Simulation summary

crystal	space group	theory	remark	ΔHf [eV per atom]
InBP2	P3m1	TPSS	doubtful: it includes the strain energy of another functional's geometry	0.18
WMo3VC5	Amm2	r²SCAN	-	-0.20
Ac2S2Te	P-3m1	SOGGA	-	-2.00
SrCo3O4	P4/mmm	GGA-PBEsol	doubtful	-1.25
TaW4	I4/m	MS-B86bl	doubtful: it includes the strain energy of another functional's geometry	-0.08
PdAuSn4	P4/mmm	LDA	-	-0.23
MnCo3	P-6m2	GGA-PBEsol	doubtful	0.01
Y2Sc2InN5	C2/m	AM05	-	-1.39